Calculated properties

- LaScO3(100) [Pnma]/Ir(100) [Fm-3m]: r2SCAN+rVV10 (remark: this method missed its lab check) static permittivity of the film's bulk crystal along the normal 28.2, electronic permittivity of the film's bulk crystal along the normal 4.65
- F-43m BN(110) on Im-3m Fe(110): r2SCAN+rVV10 (remark: this method missed its lab check) static permittivity of the film's bulk crystal along the normal 6.94, electronic permittivity of the film's bulk crystal along the normal 4.47
- Pm-3m BaZrO3(100), distorted by relaxation, on Fm-3m Pd(100): r2SCAN+rVV10 (remark: this method missed its lab check) static permittivity of the film's bulk crystal along the normal 50.1, electronic permittivity of the film's bulk crystal along the normal 4.51
- GeO2(10-10) [P3121]/monolayer MoS2: r2SCAN+rVV10 (remark: this method missed its lab check) static permittivity of the film's bulk crystal along the normal 6.02, electronic permittivity of the film's bulk crystal along the normal 2.99